First-principles data

[Hartree-Fock] Cd4Po2SSe (I-4) (remark: doubtful: it includes the strain energy of another functional's geometry): alloy formation enthalpy from the I-42d parent compounds Cd2SPo and Cd2SePo = 0.511 meV per atom